Ga3Al2BAs6 in P3m1, no. 156, point defect Ge_Al (site 1 of 2), 1/6 substitution; PBEsol+D3 (remark: doubtful); net spin moment of the cell 0.314 μB; largest spin moment on one atom 0.050 μB
LaN2(010) slab in C2/c, no. 15, film thickness 8.2 Å; optPBE-vdW; work function 2.70 eV
Hf4Se7Te in P3m1, Cl substituting for Se (site 2 of 7), 14.3% Cl; optB88-vdW; density of states within about 0.4 eV of the Fermi level 0.272 states/eV per atom
Hf3Rh2NiGa2Al in Cm, no. 8, point defect Va_Hf^{×} (site 2 of 2), 27-atom simulation cell, with respect to the elemental phases; PET-OMAD-S (machine-learned potential); formation energy 3.33 eV
HgCr2Se4 in I41/amd, no. 141, point defect Au_Hg, 1/4 substitution; hybrid DFT (HSE06); substitution energy 1.03 eV
HfCoNiGa in F-43m, no. 216, point defect Ge_Ga, 1/8 substitution; DFT-PBEsol; substitution energy 0.06 eV
WCrCo2 in P4/mmm, Ta substituting for W, 1 in 8; r2SCAN-L; density of states within about 0.4 eV of the Fermi level 0.924 states/eV per atom
Ti2Ir9Ni in P4/mmm, no. 123, point defect Va_Ni^{×}, supercell of 48 atoms; HISS; density of states within about 0.4 eV of the Fermi level 0.563 states/eV per atom
SrAl2As2 in R-3m, no. 166, point defect Zn_Al, 1/14 substitution; DFT (r2SCAN); lattice constant a 4.058 Å; lattice constant c 25.98 Å; mean distance from the doped site to its 4 nearest neighbours 2.536 Å; change in volume per atom -0.370 %
Ti3Pt2NiGe3(11-20) slab in P3m1, no. 156, film thickness 8.2 Å; PET-OMat-S (machine-learned potential); surface energy 1.86 J/m²
MnRh2Ga in Fm-3m, no. 225; HISS; density of states within about 0.2 eV of the Fermi level 0.193 states/eV per atom; spin polarisation near the Fermi level -25.16 %; largest spin moment on one atom 4.277 μB
PtSeTe in P3m1, no. 156, point defect Va_Se^{×} (site 4 of 4), 36-atom simulation cell, with respect to the elemental phases; PET-OMat-S (machine-learned potential) (remark: doubtful: it includes the strain energy of another functional's geometry); formation energy 1.62 eV
InGa2Al3Sb6 in Cm, no. 8, point defect Hg_Ga (site 2 of 2), 1/6 substitution; BLYP (remark: doubtful: it includes the strain energy of another functional's geometry); substitution energy 0.77 eV
UB2O6, point defect Be_B in a sheet, 1/6 substitution; DFT (r2SCAN) (remark: doubtful: the cell isn't fully relaxed); electron affinity 8.05 eV
InBiTe2 in R3m, no. 160; DFT (r2SCAN); formation energy -0.25 eV per atom
Hg3STe2 in Cm, no. 8; PET-MAD-S 1.6 (machine-learned potential); volume 32.1 Å³ per atom